Computed values

formula & space group & case & functional & remark & result \\
\hline
Ga1 N1 & - & vacancy–Zn defect pair (V$_{\mathrm{Ga}}$–Zn$_{\mathrm{Ga}}$), total spin moment of 0 μB in the 0 charge state and 1 μB in the -1 charge state, with a metastable structure in the -1 charge state & hybrid DFT (HSE06) & the same atoms are lower as another defect; such energies were too low in their lab check & E$_{em}$^vert (e⁻ capture, initial q = 0) 0.19 eV; vertical excitation energy from the defect level to the CBM, initial charge state -1 2.16 eV; vertical emission energy for radiative hole capture at charge state -1 1.05 eV; Franck-Condon photoionization energy for hole release from charge 0 3.02 eV \\
HfO2 & Pca21 & Al on Hf's site next to Sc on Hf's site, charge -1, spin 1/2, about C1 symmetry, nucleus: O with 1 Sc at 2.04 Å and 2 Hf at 2.09 to 2.15 Å, 2.81 Å from the atom with the most spin & DD-PBE0 on HSE06 geometries & this charge is never the stable one; the electron may be partly the host's own & ¹⁷O isotropic hyperfine coupling constant -7.33 MHz; axial component of the ¹⁷O hyperfine tensor, (A∥ − A$_{iso}$)/2 -6.19 MHz; ¹⁷O nuclear quadrupole coupling e²Qq/h 1.55 MHz; site spin magnetisation (Voronoi-cell integration) 0.035 electrons \\